Calculated properties

Compound & Symmetry & System & Theory & Remark & Result \\
\hline
Cd4Hg2Se3Te3 & No. 156 & Au atom occupying a Hg lattice site (next to 1 Se and 3 Te), 1 out of 6 & r²SCAN+rVV10 & doubtful: it includes the strain energy of another functional's geometry & substitution energy E_sub 0.69 eV \\
ZrNbSb & No. 62 & - & r²SCAN+SOC & doubtful: it includes the strain energy of another functional's geometry & formation energy -0.62 eV/atom \\
ordered GaP0.8Sb0.2 & No. 82 & (100) facet, 13.2 Å thin film & HSE12s+SOC & - & calculated direct band gap 1.657 eV \\
SrRhZn & No. 62 & - & PET-OMat-S (machine-learned potential) & - & bulk modulus K 62 GPa \\
Ce4Fe3B6 & No. 166 & - & DFT (PBEsol) & - & mean density of states in a window of roughly ±0.4 eV centred on EF 1.195 states/eV per atom; spin polarisation near the Fermi level -1.76 %; maximum atom-resolved spin moment 2.466 μ_B \\
Rb2K2BeAs2 & - & (11-20)-oriented film, thickness t ≈ 8 Å (ordered-cell indices), Zn substitution at the outermost Be sites & DFT (PBEsol) & - & average nearest-neighbour interatomic distance 2.824 Å; vertical distance between the top and bottom atoms 6.256 Å; separation between a replacement atom and the closest atom in the rest of the thin film 2.287 Å \\
Ti4ZnN2 & No. 63 & neutral Ti vacancy defect (14-fold site), 42-atom host supercell, chemical potentials taken from the elemental phases & DFT (PBEsol) & - & defect formation enthalpy ΔHf 3.58 eV \\
Y3PdAl3Si2 & - & (10-10)-oriented film, thickness t ≈ 12 Å (ordered-cell indices), Gd substitution at the outermost Y sites & HSE06 hybrid DFT & - & net spin moment 0.78 Bohr magnetons per atom \\
Ag7Cu & No. 65 & (100) facet, 7.8 Å thin film & optPBE-vdW & doubtful: it includes the strain energy of another functional's geometry & γ_surf 1.03 J/m² \\
Ge8Se5S3 & Cm & - & r²SCAN+rVV10 & - & calculated energy gap 0.38 eV \\
YPd2Au8 & C2/m & (100) surface, 7.2 Å film & DFT (PBEsol) & - & electron work function 4.88 eV \\
ordered Mg0.25Cd0.75S0.75Se0.25 & No. 8 & - & r2SCAN meta-GGA & - & a-axis lattice constant 13.83 Å; unit cell dimension b 4.164 Å; unit-cell parameter c 7.197 Å \\
Nb5Se4 & I4/m & - & DFT (PBEsol) & - & mean density of states in a window of roughly ±0.4 eV centred on EF 0.538 states/eV per atom \\
YSeS & No. 1 & - & DFT (PBEsol) & - & bulk modulus K 69 GPa \\
NiSi2 & Fm-3m & (311) surface, 9.8 Å film & HSE06 hybrid DFT & - & mean density of states in a window of roughly ±0.2 eV centred on EF 0.215 states/eV per atom \\
ordered W0.5Mo0.5Se1.5Te0.5 & No. 25 & neutral W-on-Mo antisite defect (site 1 of 2), 24-atom host supercell, chemical potentials taken from the elemental phases & MACE-MPA-0 (machine-learned potential) & doubtful: it includes the strain energy of another functional's geometry & defect formation enthalpy ΔHf 0.43 eV \\
YCo2In & Pmma & Cd substituting for In, 1 in 8 & r2SCAN meta-GGA & - & substitution energy E_sub 0.21 eV \\
PtNi2Cu3Al6 & No. 99 & Pd atom occupying a Ni lattice site (site 1 of 2), 1 out of 8 & r2SCAN meta-GGA & - & substitution energy E_sub -0.32 eV \\
TaNbCSe2 & P3m1 & sheet, 3 layers & r²SCAN+D3(BJ) & - & mean density of states in a window of roughly ±0.2 eV centred on EF 0.225 states/eV per atom \\
Cs2RbTaS2Se2 & No. 42 & - & DFT (PBEsol) & - & hole conductivity effective mass (directional harmonic mean) 1.614 m_0; modulus of rigidity (Hill average) 5.14 GPa; Hill Young's modulus EH 13.92 GPa; frequency of the highest optical mode at Γ in the computed cell 425.1 1/cm; enthalpy of mixing ΔH_mix from the Fmm2 end members Rb3TaS2Se2 and Cs3TaS2Se2 7.750 meV/atom; Hill-averaged Poisson ratio 0.354 \\
La2Ni4InGa3 & P-4m2 & - & HSE06 hybrid DFT & - & mean density of states in a window of roughly ±0.4 eV centred on EF 0.566 states/eV per atom \\
La2Ir4GeSi3 & P-4m2 & neutral Si vacancy (5-fold site), 30-atom cell & DFT (PBEsol) & - & mean density of states in a window of roughly ±0.4 eV centred on EF 0.519 states/eV per atom \\
Ta4AlSi & No. 124 & - & MGGAC & - & mean density of states in a window of roughly ±0.4 eV centred on EF 0.526 states/eV per atom \\
Sr2PdCu4Sb3 & P-4m2 & - & DFT (PBEsol) & - & mean density of states in a window of roughly ±0.4 eV centred on EF 0.297 states/eV per atom \\